formula	symmetry	functional	result
Sc2Te3	P-31c, trigonal	r²SCAN+rVV10	Sc 3d electron count per atom (filled states) 1.7; occupied Sc 3d band center relative to the valence band maximum -2.52 eV; Te 5s electron count per atom (filled states) 1.8; occupied Te 5s band center relative to the valence band maximum -10.99 eV; Te 5p electron count per atom (filled states) 4.6; occupied Te 5p band center relative to the valence band maximum -2.58 eV
ZnAuHf	P6_3/mmc, hexagonal	DFT-r2SCAN	Hf 5d electron count per atom (filled states) 3.4; DOS-weighted average of E − E_F over occupied Hf 5d states -2.51 eV; Au 5d electron count per atom (filled states) 9.6; DOS-weighted average of E − E_F over occupied Au 5d states -5.46 eV; Zn 3d electron count per atom (filled states) 9.9; DOS-weighted average of E − E_F over occupied Zn 3d states -7.68 eV
Mo2W2V	C2/m, monoclinic	DFT-r2SCAN	V 3d electron count per atom (filled states) 3.8; DOS-weighted average of E − E_F over occupied V 3d states -1.74 eV; W 5d electron count per atom (filled states) 4.9; DOS-weighted average of E − E_F over occupied W 5d states -2.91 eV; Mo 4d electron count per atom (filled states) 5.2; DOS-weighted average of E − E_F over occupied Mo 4d states -2.75 eV
Pt2Pd3Fe2	C2/m, monoclinic	DFT-r2SCAN	Fe 3d electron count per atom (filled states) 6.4; DOS-weighted average of E − E_F over occupied Fe 3d states -3.89 eV; Pd 4d electron count per atom (filled states) 9.3; DOS-weighted average of E − E_F over occupied Pd 4d states -3.05 eV; Pt 5d electron count per atom (filled states) 9.1; DOS-weighted average of E − E_F over occupied Pt 5d states -3.37 eV